First-principles data

According to r²SCAN, the neutral V_P defect in CuPdP₂O₇ (space group C2/c) (P-rich conditions) has a unrelaxed formation energy of 14.17 eV and a change of net moment of -1 μB.

At the r²SCAN level, the neutral V_Te defect in Pd₁₃Te₃ (space group Fd3̄m) (16c site (0, 0, 0), under Te-rich conditions) (remark: ends as Pd on Te's site beside a vacancy of Pd) shows a unrelaxed formation energy of 2.52 eV and a change of net moment of 0.0 μB.

At the r²SCAN level, the neutral V_F defect in CaCuF₄ (space group I4/mcm) (F-rich conditions) shows a unrelaxed formation energy of 4.84 eV.

At the r²SCAN level, a neutral Cr vacancy in NbCrP (space group Pnma) (Cr-rich) shows a unrelaxed formation energy of 1.08 eV and a change of net moment of -2.8 μB.

At the r²SCAN level, the neutral V_Ca defect in Ca₃Ag₈ (space group Im3̄m) (Ca-rich conditions) shows a unrelaxed formation energy of 2.01 eV and a change of net moment of 0.0 μB.

According to r²SCAN, the neutral V_O defect in Sr₃WO₆ (space group Cc) (4a position, fractional coordinates 0.34, 0.24, 0.17, oxygen-rich environment) has a unrelaxed formation energy of 6.26 eV and a change of net moment of 0.0 μB.

At the r²SCAN level, a neutral Zn vacancy in MgZn2O3 (space group Cc) (site 4a at 0.0 0.25 0.5, Zn-rich) shows a unrelaxed formation energy of 7.00 eV and a change of net moment of 2 μB.

According to r2SCAN+rVV10, the neutral V_In defect in In₆Se₇ (space group P2₁/m) (Wyckoff position 2e at (0.47, 0.25, 0.77), In-rich limit) has a unrelaxed formation energy of 0.88 eV and a change of net moment of 0.0 μB.

At the r²SCAN level, a neutral Sr vacancy in SrRuO3 (space group C2221) (site 4a at 0.03 0 0, Sr-rich) shows a unrelaxed formation energy of 6.83 eV and a change of net moment of 0.7 μB.

At the r²SCAN level, the neutral V_Si defect in Ba₂Zn₄GaSi₃ (space group P4̄m2) (Wyck. 1d, frac. coords [0, 0, 0.5], Si-rich regime) shows a unrelaxed formation energy of 0.89 eV.

According to r²SCAN, the neutral V_Te defect in Sc₇Si₂Te₂ (space group Imm2) (2b site (0, 0.5, 0.76), under Te-rich conditions) has a unrelaxed formation energy of 4.16 eV and a change of net moment of 0.6 μB.

According to r²SCAN, a neutral S vacancy in Rh3Bi2S2 (space group C2/m) (S-rich) has a unrelaxed formation energy of 2.87 eV and a change of net moment of 0.0 μB.

According to r²SCAN, the neutral V_O defect in RbCuO (space group I4/mmm) (O-rich conditions) has a unrelaxed formation energy of 4.57 eV and a change of net moment of 0.0 μB.

According to r²SCAN, a neutral N vacancy in ZrTi2N (space group Cmmm) (N-rich) has a unrelaxed formation energy of 4.70 eV and a change of net moment of 0.0 μB.

At the r2SCAN+rVV10 level, the neutral V_Sb defect in Al₂SbAs (space group P4̄m2) (Sb-rich conditions) shows a unrelaxed formation energy of 4.24 eV and a change of net moment of 1 μB.

At the r²SCAN level, the neutral V_Hg defect in EuHg₃ (space group P6₃/mmc) (Hg-rich conditions) shows a unrelaxed formation energy of 0.80 eV and a change of net moment of 0.0 μB.